interstitial O near the interface of SiO2 on Si(110), 3.2 Å into the amorphous SiO2 from interface 1, bonded to 2 Si at charge 0, bonded to 1 H + 1 Si at charge -2
functional: DFT (r2SCAN)
remark: one site in one model; shallow levels aren't counted
charge state of lowest formation energy over the whole Si band gap: 0.00 e

Ge on Si's site near the interface of HfO2/SiO2 on Si(001), 2.5 Å into the amorphous SiO2 from interface 2, the first interface of SiO2 with HfO2, at a site bonded to 4 O
functional: TASK
remark: one site in one model; shallow levels aren't counted
charge state of lowest formation energy over the whole Si band gap: 0.00 e

near-interfacial oxygen vacancy in the HfO₂/Si(001) system, 2.7 Å into the amorphous HfO2 from interface 1, the upper (001) face of Si against HfO2
functional: DFT (r2SCAN)
remark: one site in one model; shallow levels aren't counted; a nearby site is lower; a lower state of another sort isn't counted; a lower structure may be missing
charge state of lowest formation energy over the whole Si band gap: 2 e

interstitial oxygen near the interface between Si₄O₅N₂ and Si(001), 2.3 Å into the Si from interface 1, bonded to 2 Si at charge 0
functional: DFT (r2SCAN)
remark: one site in one model; shallow levels aren't counted
charge state of lowest formation energy over the whole Si band gap: 0.00 e

Si on Hf's site near the interface of Hf0.5Zr0.5O2/SiO2 on Si(001), 0.7 Å into the amorphous Hf0.5Zr0.5O2 from interface 2, the first interface of SiO2 with Hf0.5Zr0.5O2, at a site bonded to 6 O
functional: hybrid DFT (HSE06)
remark: one site in one model; shallow levels aren't counted
charge state of lowest formation energy over the whole Si band gap: 0.00 e